{"compound": "GdNa₃I₃Br₃", "space_group": "R3, rhombohedral", "method": "r²SCAN+rVV10", "theoretical density [g/cc]": 4.15, "decomposition energy (negative if stable) [meV/atom]": 34, "crystal binding energy relative to isolated atoms [eV per atom]": 3.35}
{"compound": "Re₂La₃O₁₀", "space_group": "C2/m, monoclinic", "method": "r2SCAN meta-GGA", "theoretical density [g/cc]": 7.87, "decomposition energy (negative if stable) [meV/atom]": -24, "crystal binding energy relative to isolated atoms [eV per atom]": 6.54}